* Ca1 Ge4 Ir2 [Pnma]: r2SCAN meta-GGA average Bader charge of Ca 1.36 e, average Bader charge of Ir -1.16 e, average Bader charge of Ge 0.24 e
* Mg1 Pd5 [Cmmm]: r2SCAN meta-GGA average Bader charge of Mg 1.62 e, average Bader charge of Pd -0.32 e
* Zn3Cr3O8 [R-3m]: r2SCAN+U average Bader charge of Zn 1.36 e, average Bader charge of Cr 1.93 e, average Bader charge of O -1.23 e
* Br6 Cd1 Tl1 V1 [C2]: r2SCAN+U+rVV10 average Bader charge of Tl 0.73 e, average Bader charge of Cd 1.09 e, average Bader charge of V 1.64 e, average Bader charge of Br -0.58 e
* Ba3 Br2 O5 Y2 [I4/mmm]: r2SCAN meta-GGA average Bader charge of Ba 1.55 e, average Bader charge of Y 2.15 e, average Bader charge of O -1.47 e, average Bader charge of Br -0.80 e
* Fe1 O12 V5 [P1]: r2SCAN+U average Bader charge of Fe 1.59 e, average Bader charge of V 2.21 e, average Bader charge of O -1.05 e
* La1 Pd6 Si6 [Ibam]: r2SCAN meta-GGA average Bader charge of La 1.65 e, average Bader charge of Pd -0.71 e, average Bader charge of Si 0.43 e
* Mn1 Rh2 Sc1 [Fm-3m]: r2SCAN meta-GGA average Bader charge of Sc 1.58 e, average Bader charge of Mn 0.69 e, average Bader charge of Rh -1.13 e
* Ca1 Cs1 F7 Hf1 [Cmcm]: r2SCAN meta-GGA average Bader charge of Cs 0.94 e, average Bader charge of Ca 1.71 e, average Bader charge of Hf 2.92 e, average Bader charge of F -0.80 e
* Nb5VMn4 [P4/mmm]: r2SCAN meta-GGA average Bader charge of Nb 0.56 e, average Bader charge of V 0.19 e, average Bader charge of Mn -0.74 e
* MoRu3Ga2 [P4/mmm]: r2SCAN meta-GGA average Bader charge of Mo 0.76 e, average Bader charge of Ru -0.61 e, average Bader charge of Ga 0.53 e
* Fe8 Sc3 Zr1 [R3m]: r2SCAN meta-GGA average Bader charge of Sc 1.42 e, average Bader charge of Zr 1.29 e, average Bader charge of Fe -0.69 e
* Cd1 Cu1 Rb1 S2 [Cmme]: r2SCAN+rVV10 average Bader charge of Rb 0.83 e, average Bader charge of Cu 0.33 e, average Bader charge of Cd 0.84 e, average Bader charge of S -1.00 e
* Ga1 O4 Ta1 [C2/m]: r2SCAN meta-GGA average Bader charge of Ga 2.05 e, average Bader charge of Ta 3.01 e, average Bader charge of O -1.27 e
* Ba2 Bi1 Ge3 Zn4 [P-4m2]: r2SCAN meta-GGA average Bader charge of Ba 1.26 e, average Bader charge of Zn 0.09 e, average Bader charge of Ge -0.81 e, average Bader charge of Bi -0.42 e
* Mg2 Rh3 Sn1 [Cmmm]: r2SCAN meta-GGA average Bader charge of Mg 1.60 e, average Bader charge of Rh -1.27 e, average Bader charge of Sn 0.62 e